Calculated properties

DFT (PBE) gives the (110) face of Mn2NiAg (P4/mmm) (6.1 Å thin film) a work function Φ of 4.30 eV.

DFT (PBEsol) predicts that substitutional N on the O site (N_O) (next to 6 Mg) in Mg6CdZnO8 (P4/mmm) (site fraction 1/16) has an a of 4.318 Å, a cell length c of 8.626 Å, a doped-site bond distance d_avg, averaged over the 6 nearest neighbours of 2.148 Å and a relative change in volume per atom of 0.232 %.

hybrid DFT (HSE06) predicts that a neutral Zr interstitial in HfZrO4 (P-4m2) (24-atom cell) has a theoretical maximum gap around the Fermi energy of 2.702 eV and a theoretical gap between the highest occupied and lowest unoccupied levels of 1.755 eV.

DFT (PBE) gives W2MoGe6 (C222) a density ρ of 10.73 g/cm³, a mean nearest-neighbour (NN) spacing of 2.666 Å, an a of 4.849 Å, a unit-cell edge length b of 8.420 Å, a cell length c of 6.816 Å and an average distance d_avg from Ge to the 10 nearest atoms of 2.750 Å.

DFT (PBEsol) predicts that a neutral vacant In site (Va_In) (site 1 of 2) in In2GaAlN4 (I-4) (+1.5% biaxial strain in the (001) plane, 32-atom supercell) has a mean outward relaxation of the nearest neighbours around the defect of 0.348 Å and a largest atomic shift in the host crystal of 0.350 Å.

optB88-vdW gives Ga2Al2P3N (Fmm2) (remark: doubtful) a m_e* of 0.20 m₀.

PET-MAD-S 1.6+D3(BJ) (machine-learned potential) gives CdHg4Se4Te (Imm2) a softest optical mode frequency at q = 0 (negative if unstable) of 19.98 cm-1.

PET-OMat-S (machine-learned potential) gives the (110) face of TiNiCuZn (P4mm) (6.5 Å thin film) an E_surf of 1.46 J m⁻².